Formula	Symmetry	System	Theory	Formation energy [eV per atom]	observed
Sc<sub>4</sub>AgCd<sub>3</sub>	P4/mmm	-	r2SCAN	-0.3	-
Li<sub>2</sub>Ca<sub>3</sub>Zn<sub>2</sub>P<sub>4</sub>	P-3m1	-	r²SCAN+rVV10	-1.0	-
RuCd<sub>8</sub>Sn<sub>7</sub>Sb<sub>8</sub>As<sub>8</sub>	P1	-	r²SCAN+rVV10	-0.1	-
PbV<sub>4</sub>O<sub>9</sub>	P4/n	-	r²SCAN+U	-2.3	-
Sc<sub>2</sub>Si<sub>3</sub>	P-1	-	r2SCAN	-0.6	-
La<sub>10</sub>MgTi<sub>7</sub>O<sub>30</sub>	P3	-	r2SCAN	-3.6	-
Sr<sub>2</sub>Zn<sub>2</sub>As<sub>3</sub>	C2/m	-	r2SCAN	-1.0	-
AlGe	Pnnm	-	r2SCAN	0.0	-
α-LiAlO<sub>2</sub>	R-3m	-	r2SCAN	-3.0	LiAlO2 (phase not stated): formation enthalpy -1188.7 kJ/mol (298 K)
CeNiPtGe2	P21/m	-	r2SCAN	-0.8	-
Ca<sub>3</sub>AlSb<sub>3</sub>	Pnma	-	r2SCAN	-1.0	-
Ac<sub>3</sub>InSe<sub>6</sub>	Cmc2<sub>1</sub>	-	r²SCAN+rVV10	-2.0	-
SrAg<sub>8</sub>Al<sub>4</sub>	I4/mmm	-	r²SCAN+rVV10	-0.2	-
VNiGe	Pnma	-	r2SCAN	-0.4	-
ordered InSb<sub>0.75</sub>P<sub>0.25</sub>	I-42m	-	r²SCAN+rVV10	-0.2	-
Hf<sub>2</sub>Zr<sub>6</sub>N	P-3m1	-	r2SCAN	-0.4	-
Pm<sub>15</sub>BiSe<sub>8</sub>O<sub>48</sub>	P1	-	r2SCAN	-2.4	-
MnTi<sub>2</sub>O<sub>6</sub>	P4<sub>2</sub>/mnm	-	r²SCAN+U	-2.8	-
Fe5Pd7	P4/mmm	-	PBEsol	0.0	-
Ru<sub>7</sub>B<sub>3</sub>	P6<sub>3</sub>mc	-	LDA	-0.1	-
SrPt<sub>4</sub>As<sub>6</sub>	C2/c	-	r²SCAN+rVV10	-0.8	-
KCu4Se3	P4/mmm	-	r2SCAN	-0.5	-
La2PuO6	Immm	-	r2SCAN	-3.3	-
BaSi7P10	P1	-	r2SCAN	-0.4	-
TcFe14Co	Cmmm	-	r2SCAN	0.0	-
OsPdSb<sub>6</sub>	C2/m	-	r²SCANh	-0.2	-
α-MgSO<sub>4</sub>	-	-	r2SCAN	-2.1	formation enthalpy -1284.9 kJ/mol (298 K)
Rb2NaYI6 (rubidium sodium yttrium iodide)	Fm-3m	-	r²SCAN+rVV10	-1.6	-
CaGd<sub>2</sub>Ni<sub>2</sub>Sn<sub>7</sub>	Cmmm	-	r2SCAN	-0.5	-
Mn9Co4Ga11	C2/m	-	r2SCAN	-0.1	-
NbIrSi	P-62m	no spin	r2SCAN	-0.8	-
V<sub>2</sub>ReOs	Fm-3m	-	r2SCAN	-0.4	-